Computed values

compound  space group  case  theory  remark  net magnetic moment [μB per atom]
NaMoIn2F6  I4/mmm  -  HSE  -  0.3
MnPd4CuGa2  P4/mmm  -  LDA+SOC  -  0.0
VCr2CoRh4  I4/mmm  at 1.5 GPa  SOGGA11  -  0.1
Co7Pd  P-6m2  -  GGA-PBEsol  -  1.5
Sr2CoSbO6  I4/m  -  LDA  not the ground state  0.0
ReCl6 (rhenium hexachloride)  P-31m  biaxially strained by +2% in the (0001) plane, cell otherwise fixed  rev-vdW-DF2  -  0.1
WCo3  Pm-3n  -  r2SCAN+SOC  -  0.7
MgV2O5  Cmcm  +2.4% [001] uniaxial strain  GGA-PBEsol  -  0.2
Mo2RuNiSi2  R3m  -  SOGGA11  -  0.0
Fe2Rh8Zn2SnPb3  I4/mmm  -1.6% [001] uniaxial strain  r²SCAN  -  0.5
Pt2PdNi4  C2/m  ferromagnetically ordered  WC  -  0.5
Mn5Ir  Cmmm  -  GGA-PBEsol  -  0.0
Mn4Fe2GeSi  P-4m2  -  TM  doubtful  0.5
NaLaRu2O6  P4/mmm  -  GGA-PBEsol  -  0.1
Fe7Ni2  P-3m1  +2.4% biaxial strain in the (0001) plane  GGA-PBEsol  -  2.2
vanadium dioxide(R)  -  90° magnetic spiral  GGA-PBEsol  -  0.0
GdCoGe3  Pmn2_1  -  HSE  -  1.4
HfVNi4Si4  Cmmm  at the lattice parameters of HfZrNi4Si4  r²SCAN  -  0.2
Ni2Co7  Immm  -  GGA-PBEsol  -  1.4
UCo2Ge2  I4/mmm  -  r²SCAN  -  0.8
Mg3MnO4  Cmmm  -  LDA+U  -  0.0
YNi3Si2  P6/mmm  at the lattice parameters of YRh3Si2  r²SCAN  -  0.0
MnAl2TiO6  R3  (0001) in-plane biaxial strain of -0.5%  HSE  not the ground state  0.5
LaCoRhPt3  Imma  -  mBEEF  not the ground state  0.4